Computed values

We ran r2SCAN+rVV10 on the reaction SiH3CH3(g) → SiH3* + CH3* (dissociative adsorption) at the two atoms of one dimer (bare Si and bare Si) on otherwise chlorine-terminated Si(001)-2×1 surface (2.36 nm² surface cell) and found that its ZPE correction to the activation energy relative to the adsorbed state is -0.02 eV, its ΔE_ZPE of the TS, referenced to infinitely separated reactants is 0.00 eV, its ZPE correction to E_ads (before reaction) is 0.02 eV and its zero-point correction to the reaction energy (from the separated reactants to the product) is 0.04 eV.